Ba₃Ag₄In₇ (C2/m) was studied in DFT (r2SCAN), where its mean Bader atomic volume of barium equals 27.6 Å^3, its mean Bader atomic volume of silver equals 26.2 Å^3 and its mean Bader atomic volume of indium equals 27.7 Å^3. Within r²SCAN+rVV10, Ag₂ScAlTe₄ (I4̄) is found to have an E(VB) − E(VB−1) of 0.03 eV.